{"compound": "Co (0001)/LaInO₃ (001) interface", "method": "r²SCAN+rVV10", "spacing [Å]": 1.42}
{"compound": "F-43m BN(110) on R-3m Bi2Se3(0001)", "method": "r²SCAN+rVV10 with HSE06 band edges", "valence offset (film less substrate) [eV]": -1.95}
{"compound": "C2/m NbSb2(20-1) on F-43m BN(110)", "method": "r²SCAN+rVV10", "shortest distance across [Å]": 2.55, "interface dipole [eV]": -0.29}
{"compound": "Hf₃Ru/amorphous HfO₂ gate stack", "method": "r²SCAN with HSE06 band edges", "remark": "a learned potential made the glass; doubtful", "hole barrier [eV]": 4.485}
{"compound": "YScO3/CaTi0.75Ge0.25O3 on SrTiO3(001)", "method": "a dielectric-dependent hybrid+SOC", "hole barrier from the first layer into the second [eV]": 0.084, "calculated first layer's gap [eV]": 6.835, "calculated second layer's gap [eV]": 4.046}
{"compound": "Mg₀.₁₈₇₅Zn₀.₈₁₂₅O/Cd₀.₂₅Zn₀.₇₅O heterojunction grown on Cd₀.₂₅Zn₀.₇₅O(0001)", "method": "HSE06+SOC", "electron barrier from the first layer into the second [eV]": -0.716, "calculated first layer's gap [eV]": 2.867, "calculated second layer's gap [eV]": 1.906}
{"compound": "amorphous Be0.8In0.2O1.1 on GaN", "method": "r²SCAN with hybrid band edges", "remark": "a learned potential made the glass", "hole barrier [eV]": 1.604}
{"compound": "β-Li₃Sb (110) grown on cubic ScPdSb (110)", "method": "r²SCAN+rVV10", "work of separation [J/m²]": 1.95, "shortest distance across [Å]": 2.63, "interface dipole [eV]": -0.23}
{"compound": "Zr₂Pd on top of AlN (0001̄)", "method": "r²SCAN with HSE06 band edges", "remark": "this method failed its lab check", "electron barrier [eV]": 0.65, "hole barrier [eV]": 4.96}
{"compound": "cubic RuAl (100) grown on hexagonal InN (112̄0)", "method": "r²SCAN+rVV10", "shortest distance across [Å]": 1.92, "interface dipole [eV]": 0.23}
{"compound": "hexagonal LaCu₂ (101̄1) grown on hexagonal ScB₂ (0001)", "method": "r²SCAN+rVV10", "work of separation [J/m²]": 4.50, "shortest distance across [Å]": 2.07, "contact potential [eV]": -2.49}
{"compound": "hexagonal InN (101̄0) grown on cubic C (100), coincidence cell 3", "method": "r²SCAN+rVV10", "work of separation [J/m²]": 2.14, "shortest distance across [Å]": 1.29, "interface dipole [eV]": -0.68}